Calculated properties

| crystal | case | method | remark | result |
|---|---|---|---|---|
| Mo₂N thermal ALD using Mo(C₆H₆)₂ first, NH₃ second and H₂ third, on the Mo/N-terminated β-Mo₂N(001) substrate | doses: 10 Pa for 2 s then 100 Pa for 10 s then 100 Pa for 10 s, with 5 s purges | a mean-field microkinetic model on rev-vdW-DF2 (worse than guessing on published processes) | this model missed its lab check; the model lacks some of a nitride's states, so a lack of growth may be false; the model has no sink for the precursor's carbon, so any that stays limits growth; saturation is unsure, as dense layers rebuild the surface; no growth of Mo2N, with solid C favoured; that may be false, as this functional puts deposition too far uphill; not yet steady | net growth per cycle of molybdenum at a deposition temperature of 300 °C 0.011 atoms/nm²; net growth per cycle of nitrogen at a deposition temperature of 300 °C 0.011 atoms/nm² |
| thermal Mo ALD recipe on Mo(111) with the acetylacetonate MoO₂(C5H7O2)2 dosed first and H₂O second | doses: 10 Pa for 2 s then 100 Pa for 10 s, with 5 s purges, acac: acetylacetonate | a mean-field microkinetic model on r²SCAN+rVV10//rev-vdW-DF2 (worse than guessing on published processes) | this model missed its lab check; the precursor already loosens a ligand as it lands; the model has no sink for the precursor's carbon, so any that stays limits growth; a real surface may go on oxidising; saturation is unsure, as dense layers rebuild the surface; no growth of Mo, with solid C favoured; that may be false, as this functional puts deposition too far uphill | net growth per cycle of molybdenum at a deposition temperature of 100 °C 0.00 atoms/nm²; net growth per cycle of molybdenum at a deposition temperature of 200 °C 0.00 atoms/nm² |
| Mo₅Si₃ thermal ALD with alternating MoO₂Cl₂ and Si₂H₆ pulses, MoO₂Cl₂ first, on Si-terminated Mo₅Si₃(110) | doses: 10 Pa for 2 s then 100 Pa for 10 s, with 5 s purges | a mean-field microkinetic model on RPBE//rev-vdW-DF2 (worse than guessing on published processes) | this model missed its lab check; some by-products' volatility is assumed; saturation is unsure, as dense layers rebuild the surface; no growth of Mo5Si3, with solid SiO2 favoured; that may be false, as this functional puts deposition too far uphill | net growth per cycle of molybdenum at a deposition temperature of 400 °C 0.011 atoms/nm²; net growth per cycle of silicon at a deposition temperature of 400 °C 0.023 atoms/nm² |
| thermal MoSi₂ ALD on the Si termination of hexagonal MoSi₂(101̄1) with MoCl₄ in the first half-cycle and SiH₃CH₃ in the second | doses: 10 Pa for 2 s then 100 Pa for 10 s, with 5 s purges | a mean-field microkinetic model on r²SCAN+rVV10//rev-vdW-DF2 (worse than guessing on published processes) | this model missed its lab check; some by-products' volatility is assumed; saturation is unsure, as dense layers rebuild the surface; no growth of MoSi2; that may be false, as this functional puts deposition too far uphill | net growth per cycle of molybdenum at a deposition temperature of 100 °C 0.00 atoms/nm²; net growth per cycle of silicon at a deposition temperature of 100 °C 0.00 atoms/nm² |